Formula & System & Method & Remark & Result \\
\hline
HF-mediated Zr–O bond scission in the ZrO$_2$ model cluster Zr(OH)$_3$-OZr(OH)$_3$ in water & 6 further explicit waters, etchant at 1 mol/L, a path on which the metal first binds the new group & PBE0-D3(BJ)/SMD//B3LYP-D4 & this method missed its lab check; the vibrations don't confirm a saddle; includes the metal's uptake of water; the metal may hold too few waters; forms with a further bridge, which can be much lower, were left out & ΔG$_{TS4}$ relative to the sum of the isolated reactants (Zr-O scission, T = 25 °C) -66.5 kJ/mol \\
HF$_2$⁻-mediated Si–Ge bond scission in the SiGe model cluster Si(OH)F$_2$-GeH$_3$ in water & 3 further explicit waters, etchant at 1 mol/L, associative path & PBE0-D3(BJ)/SMD//B3LYP-D4 & this method missed its lab check; in ωB97M-V/SMD it lies below a neighboring minimum, so is no barrier from that side & Gibbs free energy change at 25 °C from the separated reactants to transition state 4 (H-transfer step) 9.6 kJ/mol; Gibbs energy change from the isolated reactants to the fifth transition state (H transfer) at 25 °C 4.6 kJ/mol \\
H$_3$PO$_4$-assisted aqueous Si–N bond hydrolysis at Si(NH$_2$)$_2$-NH in the cyclic silicon nitride cluster model Si(NH$_2$)$_2$NH(SiH$_2$NH)$_3$ & 3 further explicit waters, etchant at 1 mol/L, associative path & LC-ωPBE-D3(BJ)/SMD//B3LYP-D4 & this method missed its lab check; in ωB97M-V/SMD it lies below a neighboring minimum, so is no barrier from that side & Gibbs free energy change at 25 °C from the separated reactants to transition state 4 (H-transfer step) -40.9 kJ/mol \\
OH⁻-mediated Si–O bond scission in the SiO$_2$ model cluster SiF$_3$-OSi(OH)$_3$ in water & 4 further explicit waters, etchant at 1 mol/L, associative path & ωB97M-V/C-PCM//B3LYP-D4 & this method missed its lab check & ΔG‡(TS4) vs. separated reactants, Si-O breaks, 2 H transfers, 25 °C -26.2 kJ/mol; Gibbs free energy of the product complex relative to the separated reactants at 25 °C -79.2 kJ/mol \\
HF-mediated Si–O bond scission in the SiO$_2$ model cluster Si(OH)$_2$F-OSi(OH)$_3$ in water & 1 further explicit water, etchant at 1 mol/L, associative path & ωB97M-V/C-PCM//B3LYP-D4 & this method missed its lab check & ΔG$_{TS4}$ relative to the sum of the isolated reactants (Si-O scission, T = 25 °C) 33.9 kJ/mol; Gibbs free energy of the product complex relative to the separated reactants at 25 °C 13.8 kJ/mol \\
Si–N bond cleavage in Si(NH$_2$)$_2$F-NHSiH$_3$ (a silicon nitride cluster model) by HF$_2$⁻ with NH$_4$⁺ in aqueous solution & 3 further explicit waters, etchant at 1 mol/L, its parts already together, associative path & ωB97M-V/C-PCM//B3LYP-D4 & this method missed its lab check & Gibbs free energy change at 25 °C from the separated reactants to transition state 4 (H-transfer step) -43.4 kJ/mol; ΔG for forming the fourth intermediate, an adduct, from the isolated reactants at 25 °C -55.3 kJ/mol; Gibbs energy change from the isolated reactants to the fifth transition state (H transfer) at 25 °C -19.8 kJ/mol; free-energy difference at 25 °C (fifth intermediate, an adduct, minus separated reactants) -50.2 kJ/mol; relative free energy of TS6 (Si-N scission, 25 °C, isolated reactants = 0) -20.9 kJ/mol \\
the aqueous cleavage of the Si-N bond of Si(OSiH3)2(NH2)-NHSiH3 (a cluster model of silicon oxynitride) by water (helped by NH3) & 3 further explicit waters, etchant at 1 mol/L, associative path & ωB97M-V/SMD//B3LYP-D4 & this method missed its lab check & Gibbs free energy change at 25 °C from the separated reactants to transition state 4 (H-transfer step) 49.5 kJ/mol; ΔG for forming the fourth intermediate, an adduct, from the isolated reactants at 25 °C 27.7 kJ/mol; G(TS5, Si–N cleavage) − G(separated reactants) at 25 °C 30.5 kJ/mol; Gibbs free energy of the product complex relative to the separated reactants at 25 °C -17.6 kJ/mol \\